Simulation summary

With r²SCAN+rVV10 with HSE06 band edges, we obtain for monolayer GeS on HfSiS (remark: this method failed a lab check: a barrier's change between two contacts, against spectra) an n-type SBH of 1.36 eV and a p-type SBH of 1.03 eV.

With r²SCAN+rVV10 with HSE06 band edges, we obtain for I4/mmm La2BiO2(101) on P-4m2 Ga2AsP(001) [zincblende (100)] (remark: this method failed a lab check: a barrier's change between two metals on one substrate) an n-type SBH of 1.03 eV and a p-type SBH of 0.728 eV.